First-principles data

Within HSE06 on r2SCAN geometries, an In atom (bonded to 5 O at 2.08 to 2.28 Å) in amorphous InGaZnO4 (cooled at 3 K/ps) (defect-free, quenched sample 8) (remark: such values missed their lab check, which had only other elements; a learned potential made the glass) is found to have an indium-115 quadrupolar coupling C_Q of -147 MHz.